Simulation summary

## Li3Y3TiS8 [R-3m]
DFT (r2SCAN) results
shortest Ti–S bond length: 2.48 Å
shortest Li–S bond length: 2.68 Å
shortest Y–S bond length: 2.70 Å

## trigonal intermetallic Hf2Ni3CuAl2 [P3m1, trigonal]
DFT (r2SCAN) results
shortest Ni–Al bond length: 2.42 Å
shortest Cu–Al bond length: 2.49 Å
shortest Hf–Ni bond length: 2.61 Å

## orthorhombic sodium bismuth rhodium oxide NaBiRhO4 [Imma, orthorhombic]
DFT (r2SCAN) results
shortest Rh–O bond length: 2.03 Å
shortest Na–O bond length: 2.20 Å
shortest Bi–O bond length: 2.28 Å

## trigonal ordered K1.5Li0.5ZnF4 [P-3m1, trigonal]
DFT (r2SCAN) results
shortest Zn–F bond length: 1.84 Å
shortest Li–F bond length: 2.05 Å
shortest K–F bond length: 2.47 Å